According to r2SCAN-L, CaCu2In in Fm-3m has a density of states within about 0.2 eV of the Fermi level of 0.461 states/eV per atom and a mean Fermi velocity of 7.446 10⁵ m/s.

According to DFT (PBEsol), alpha-AgGaO2 ((0001) plane strained biaxially by -3%, remaining dimensions unchanged) has an energy relative to the unstrained cell of 26.14 meV/atom and a mean in-plane stress, positive in tension of -11.77 GPa.

According to SevenNet-0 (machine-learned potential), GaAl2N3 in P-3m1 has a volume of 8.7 Å³/atom.

According to DFT (PBEsol), CaGa2As2O7 in R32 has a calculated smallest direct gap of 3.954 eV.

According to DFT (PBEsol), CuNb2Sb3 in P-4m2 (-0.75% uniaxial strain along [001]) has a volume of 19.2 Å³/atom.

At the r2SCAN+D3(BJ) level, Ba3Al2WO9 in P-3m1 shows an energy of formation of -3.10 eV/atom.

According to hybrid DFT (HSE06), AlVO4 in P2/c (remark: doubtful) has a hole mass (harmonic mean over directions) of 1.026 m_e.

According to DFT (r2SCAN), SrMg2In3Pd2 in Cm has a density of states within about 0.4 eV of the Fermi level of 0.420 states/eV per atom, a highest zone-centre vibration of the computed cell of 332.3 cm⁻¹ and an energy of mixing from SrMg5Pd2 and SrIn5Pd2 in the Immm structure of -69.82 meV/atom.

At the OFR2 level, CsRb2ReO4 in I-4 (+0.8% biaxial strain in the (001) plane) shows an energy relative to the unstrained cell of 0.478 meV/atom and a mean in-plane stress, positive in tension of 0.484 GPa.

According to DFT (r2SCAN), Na2SrPbCl6 in R3 has a static permittivity of 7.9.

According to DFT (PBEsol), Ge2PtS2Te in P3m1 has a density of states within about 0.2 eV of the Fermi level of 0.614 states/eV per atom, a shear modulus (Hill average) of 23.04 GPa, a Young's modulus (Hill average) of 62.81 GPa, an elastic constant C11 of 118.2 GPa, an elastic constant C12 of 71.51 GPa and an elastic constant C13 of 64.56 GPa.

According to MACE-MPA-0 (machine-learned potential), Ca2LaTaO6 in R-3 (under biaxial strain of -1.6% in the (0001) plane) has an energy relative to the unstrained cell of 6.693 meV/atom and a mean in-plane stress, positive in tension of -4.584 GPa.